4H-SiC, N incorporated on the C sublattice complexed with Ti incorporated on the Si sublattice, 4H polytype, charge 0, spin 1/2, on the hexagonal site of C and the quasi-cubic site of Si, about Cs symmetry, nucleus: Si with 4 C at 1.83 to 1.90 Å, 3.11 Å from the atom with the most spin, mean of 2 alike by DD-PBE0 on HSE06 geometries (remark: rough, as it's sensitive to the k-mesh; the isotropic part lacks core polarization) -> Si-29 contact hyperfine constant -30.3 MHz, b(²⁹Si) (A∥ = a + 2b) -1.43 MHz